| Compound | Space group | Theory | Volumetric mass density [g/cm3] | Energy above the convex hull of competing phases [meV atom⁻¹] | Cohesive energy [eV atom⁻¹] | experiment |
|---|---|---|---|---|---|---|
| β-krypton difluoride | P42/mnm | r2SCAN+rVV10 | 3.51 | 19 | 0.73 | KrF2 (solid): density 3.24 g/cm³ (tetragonal, calculated from lattice constants, X-ray) |